Simulation summary

formula & symmetry & case & functional & bulk modulus K [GPa] & observed \\
\hline
Heusler LiRhGa2 & - & - & PET-OMAD-S (machine-learned potential) & 115 & - \\
Sc2BiRuO6 & No. 146 & - & MACE-MPA-0 (machine-learned potential) & 145 & - \\
zinc-blende ZnSe & - & - & r²SCAN & 65 & bulk modulus = 62.4 GPa (zincblende) \\
purple plague (AuAl2) & Fm-3m & - & PET-OMat-S (machine-learned potential) & 79 & - \\
rock-salt InN & Fm-3m & - & r²SCAN & 186 & bulk modulus = 170 GPa (rocksalt) \\
AlIn2N3 & No. 164 & - & r²SCAN & 209 & - \\
In2AlN2P & No. 6 & - & PET-OMat-S (machine-learned potential) & 98 & - \\
Sr2ZrSnO6 & P4/mmm & - & GGA-PBEsol & 162 & - \\
ScNbSi2 & Amm2 & - & PET-OMat-S (machine-learned potential) & 111 & - \\
titanium dioxide (TiO2) & No. 136 & at the lattice parameters of SnO2 & LDA & 99 & unstrained TiO2 (rutile, P42/mnm): bulk modulus = 206 GPa \\
ZnIrAs2 & No. 160 & - & MACE-MPA-0 (machine-learned potential) & 55 & - \\
Cs2PbF6 & No. 225 & at the lattice parameters of Cs2GeF6 & PET-MAD-S 1.6 (machine-learned potential) & 23 & - \\